DFT results

When tin on a lattice site in hcp Ag (sublattice concentration 1/36) is calculated with MACE-MPA-0 (machine-learned potential), the substitutional energy is -0.10 eV.
When an antimony atom occupying a tin lattice site (site 2 of 2) in HfNbSn2S8 (P3m1) (sublattice concentration 1/6) is calculated with r²SCAN+D3(BJ), the unit cell dimension a is 3.591 Å, the c-axis length is 23.81 Å, the mean distance between the dopant and its 6 nearest neighbours is 2.597 Å and the ΔV_atom/V_atom is 0.224 %.
We ran HISS on Sr2Pd4Zn5 (Fmmm) and found that its density of states N(E) averaged over approximately EF ± 0.4 eV is 0.286 states/eV per atom.
We ran r²SCAN on a neutral zinc monovacancy (next to 4 Ag, 3 Al and 5 Zn) in Ag2Zn3Al2 (C2/m) (28-atom supercell, elemental reference states) and found that its formation energy is 0.38 eV.
We ran LDA on ordered Cd0.8Hg0.2Se (1 0 0) (I-4m2) (film 6.5 angstroms in thickness) and found that its electron affinity (EA) is 4.31 eV.
When Ca5MnP4 (Cm) is calculated with MACE-MPA-0 (machine-learned potential) (remark: not the ground state), the enthalpy of formation is -0.96 eV/atom.
When the (110) surface of ScZr4Cu (P4/mmm) (8.9 Å film) is calculated with r²SCAN, the specific surface energy is 1.55 J m⁻².
We ran LDA on Ta2NbWC2 (11-20) (P3m1) (film 6.2 angstroms in thickness) (remark: doubtful: it includes the strain energy of another functional's geometry) and found that its specific surface energy is 3.97 J m⁻².
When ScNiP (0 0 1) (Pnma) (film 7.0 angstroms in thickness) is calculated with PBEsol, the E_vac − EF is 3.02 eV.
We ran PBEsol on the (10-10) surface plane of kotulskite (PdTe) (film 10.8 angstroms in thickness) and found that its specific surface energy is 0.56 J m⁻².
When CaPt3Al2 (P6/mmm) is calculated with OFR2 (remark: doubtful: it includes the strain energy of another functional's geometry), the enthalpy of formation is -1.04 eV/atom.
We ran r²SCAN on LaScGa2 (Fm-3m) and found that its unit cell dimension a is 7.147 Å.
We ran SCAN+rVV10 on Sr2SiO4 (1 0 0) (P21/m) (film 10.4 angstroms in thickness) and found that its calculated minimum direct band gap is 3.842 eV.
When P substituting for C in CV2 (P-3m1) (1 in 9) is calculated with PBEsol, the substitutional energy is 1.68 eV.
When neutral hydrogen at an interstitial site in RbAuS2O8 (P-1) (36-atom simulation cell) is calculated with r²SCAN, the net spin magnetic moment per cell is 1 μB and the highest spin magnetic moment among all atomic sites is 0.521 μB.
When KCuO2 (1 0 0) (Cmcm) (film 11.2 angstroms in thickness) is calculated with HSEsol, the IP is 5.07 eV.
When a copper atom occupying a silver lattice site in YAgS2 (P2/m) (sublattice concentration 1/8) is calculated with PBEsol, the unit cell dimension a is 6.419 Å, the lattice constant b is 3.985 Å, the c-axis length is 6.866 Å, the mean distance between the dopant and its 5 nearest neighbours is 2.490 Å and the ΔV_atom/V_atom is -1.573 %.
When a hafnium atom occupying a molybdenum lattice site (site 1 of 2) in MoN (P63/mmc) (sublattice concentration 1/36) is calculated with r²SCAN+SOC, the density of states N(E) averaged over approximately EF ± 0.4 eV is 0.383 states/eV per atom.
When Ta2Nb3Ni (R-3m) is calculated with HSE06, the average volume per atom is 17.0 Å³ per atom.
When HfTi2ZrO (P4/mmm) is calculated with AM05 (remark: doubtful: it includes the strain energy of another functional's geometry), the mixing energy relative to Hf3ZrO and Ti3ZrO in the Pm-3m structure is 13.50 meV per atom.
We ran PBEsol on NH4At (1 1 0) (P-43m) (film 12.3 angstroms in thickness) and found that its IP is 4.90 eV.
When the (010) surface of Mo2SiGe3 (Cm) (4.9 Å film) is calculated with HSE06 (remark: doubtful: it includes the strain energy of another functional's geometry), the specific surface energy is 2.17 J m⁻².
When neutral carbon at an interstitial site in Y3Au2Ag3 (P31m) (24-atom simulation cell) is calculated with r²SCAN, the maximum host-atom displacement is 0.592 Å.
When the (100) surface of ThAsS (P4/nmm) (7.9 Å film) is calculated with r²SCAN+SOC, the electron affinity (EA) is 3.95 eV.
When a (10-10) film of Sr2NiCu (about 7 Å thick (on the ordered crystal's own axes)) is calculated with PBEsol, the E_vac − EF is 2.93 eV.
We ran vdW-DF-cx on LaPdP (P63/mmc) (remark: doubtful) and found that its density of states N(E) averaged over approximately EF ± 0.4 eV is 0.381 states/eV per atom.
When Tl2ZnSnSe4 (1 0 0) (I-42m) (film 4.0 angstroms in thickness) is calculated with r²SCAN, the electron affinity (EA) is 4.44 eV.
When a neutral magnesium-on-aluminum antisite defect (next to 4 Al and 8 Li) in Li3MgAl4 (P-4m2) (32-atom simulation cell) is calculated with LDA (remark: doubtful), the density of states N(E) averaged over approximately EF ± 0.4 eV is 0.315 states/eV per atom.
We ran LDA on a chlorine atom occupying a sulfur lattice site in Ti7As2S2 (Imm2) (sublattice concentration 1/6) (remark: doubtful: it includes the strain energy of another functional's geometry) and found that its substitutional energy is 2.14 eV.
We ran HSE06 on SrNi2ZnF8 (Cmmm) (remark: doubtful: two programs disagree under PBEsol) and found that its calculated max. energy gap near EF is 5.883 eV and its calculated electronic gap between occupied and empty levels is 5.883 eV.
When Ag3TaSe2Te2 (Cmm2) is calculated with HSE06, the calculated max. energy gap near EF is 1.961 eV and the calculated electronic gap between occupied and empty levels is 1.961 eV.
We ran r²SCAN on LaYAgZn (1 1 0) (F-43m) (film 12.9 angstroms in thickness) and found that its density of states N(E) averaged over approximately EF ± 0.2 eV is 0.897 states/eV per atom.